{"compound": "gas-phase reaction B(OEt)3 + H2S → B(OEt)2(SH) + EtOH", "method": "transition-state theory on PBE0-D3(BJ)", "remark": "not checked against measurements; the barrier from the reactants' complex may be much higher", "log10 k_eff (s⁻¹) per molecule at 100 Pa co-reactant pressure and 200 °C": -9.0, "log10 k_eff (s⁻¹) per molecule at 100 Pa co-reactant pressure and 300 °C": -7.0, "log10 k_eff (s⁻¹) per molecule at 100 Pa co-reactant pressure and 400 °C": -5.5}
{"compound": "the first transition state in the aqueous cleavage of the Si-H bond of SiH(SiH3)2-H (a cluster model of silicon) by water", "system": "4 further explicit waters, in pure water, associative path; at this point: Si-O forms and 2 H transfers", "method": "B3LYP-D4/C-PCM", "Si–H distance to the leaving group [Å]": 1.495, "abs(ν_imag) [1/cm]": 715, "interatomic distance r(Si-O) for the developing bond [Å]": 1.988, "bond angle between the attacking and departing groups [degrees]": 87}
{"compound": "clean 2×1 Si(001) with all top-layer sites occupied by germanium", "system": "reaction Si (adatom) + Ge (top layer) → Si (top layer) + Ge (adatom) (an adatom's exchange into the top layer), periodic surface cell, 2.36 nm²", "method": "RPBE//r2SCAN+rVV10", "remark": "not checked against measurements", "activation energy [eV]": 0.82, "activation energy of the reverse reaction [eV]": 0.99}
{"compound": "gas-phase dissociative electron attachment e⁻ + InMe(NHtBu) → In(NHtBu)⁻ + CH3", "method": "r2SCAN-D4//ωB97X-D3(BJ)", "remark": "not checked against measurements", "thermochemical onset at 0 K [eV]": 0.50}
{"compound": "amorphous indium gallium zinc oxide with an atomic ratio of In:Ga:Zn = 2:1:1", "system": "O atom (bonded to 2 In and 1 Ga at 1.87 to 2.10 Å), no defects, quench #3", "method": "LAK on r2SCAN geometries", "remark": "such values missed their lab check; a learned potential made the glass", "electric quadrupole coupling constant C_Q of the O-17 nucleus [MHz]": 3.76}
{"compound": "gaseous BFI", "system": "name: fluoroiodoboron", "method": "ωB97M-V//ωB97X-D3(BJ)", "contribution of iodine 5p atomic orbitals to the molecular orbital holding the excess electron in the relaxed anion [%]": 67, "contribution of boron 2s atomic orbitals to the molecular orbital holding the excess electron in the relaxed anion [%]": 16, "contribution of boron 2p atomic orbitals to the molecular orbital holding the excess electron in the relaxed anion [%]": 12, "RMS radius of the excess-electron orbital in the relaxed anion [Å]": 2.1}
{"compound": "amorphous indium gallium zinc oxide with an atomic ratio of In:Ga:Zn = 1:1:4", "system": "O atom (bonded to 1 Ga and 3 Zn; 3.91 Å from the defect) at interstitial H (charge +1; as a hydroxyl; nearest metals Zn at 2.3 Å, Zn at 2.5 Å, Zn at 2.5 Å, In at 2.6 Å and Ga at 2.7 Å)", "method": "LAK on r2SCAN geometries", "remark": "such values missed their lab check; a learned potential made the glass", "electric quadrupole coupling constant C_Q of the O-17 nucleus [MHz]": -2.68}
{"compound": "amorphous HfO2", "system": "reaction Hf-O + CH3OH → Hf-OCH3 + H-O of one molecule with one Hf-O bond, mean over 3 typical bonds", "method": "r2SCAN on r2SCAN+rVV10 geometries", "remark": "the same calculation in r2SCAN+rVV10 missed its lab check on reaction energies; a learned potential made the glass; the search is unsure in glasses with a metal; many such bonds gave no path; at some sites the attacked bond doesn't fully break", "ΔE_rxn (vs. free molecule + empty glass, negative = favourable) [eV]": 3.69}
{"compound": "wurtzite-type AlN with magnesium substituted on 25% and hafnium on 25% of the cation sites", "system": "0 GPa, Al24Mg12Hf12N48 quasirandom supercell, single configuration, one polar domain", "method": "PBEsol", "remark": "not checked against measurements", "e33 [C/m2]": 3.51, "e31 [C/m2]": -0.75, "e15 [C/m2]": -0.25, "e31,eff of a substrate-clamped thin film [C/m2]": -4.06}
{"compound": "second transition state in the aqueous oxidation of the Si-Si bond of Si(OH)F-Si on an edge of a ten-atom cage cut from silicon and capped with H, as on a (100) face (a cluster model of silicon) by peracetic acid", "system": "3 further explicit waters, etchant at 1 mol/L, multistep oxidation; at this point: Si-O forms, Si-Si breaks, O-O breaks and H transfer", "method": "ωB97M-V/SMD//B3LYP-D4", "Wiberg bond index (WBI) for the Si-Si bond to the departing group": 0.72, "q_IAO(central Si) [e]": 1.25, "IAO atomic charge on the departing Si atom [e]": -0.01}
{"compound": "amorphous InGaZnO4 quenched at 270 K/ps", "system": "Zn atom (neighbours O at 1.87, 1.87, 2.07 and 2.08 Å; H at 1.85 Å; nearest metal Zn at 2.81 Å; 1.85 Å from the defect) at interstitial H (charge 0; as H on metal; nearest metals Zn at 1.7 Å, Zn at 1.9 Å, In at 2.7 Å, Ga at 2.9 Å and Ga at 3.1 Å)", "method": "HSE06 on r2SCAN geometries", "remark": "a learned potential made the glass; the structure isn't a minimum in HSE06; this form is never the stable one in HSE06", "s-projected atomic spin population (PAW sphere) [electrons]": -0.014, "p-electron spin moment of the atom within its PAW sphere [electrons]": -0.008, "d component of the site-projected spin magnetisation (PAW sphere) [electrons]": 0.087}
{"compound": "polar o-phase (Pca21) Hf0.5Zr0.5O2 (111) film with 4 layers of metal ions and vacuum on both sides", "system": "[001] polar axis, Hf and Zr on alternating atomic planes, coverage per 45 Å² of 1 OH⁻ (positive face) and 1 H⁺ (negative face)", "method": "r2SCAN on r2SCAN+rVV10 geometries", "remark": "not checked against measurements; sensitive to the arrangement of H", "vacuum level offset ΔE_vac (positive polar face minus negative polar face) [eV]": 0.47}